formula	symmetry	system	theory	electron affinity [eV]
rhombohedral Hf3S3Se2Te	R3	ultrathin sheet, thickness of 2 layers	r²SCAN+rVV10	4.93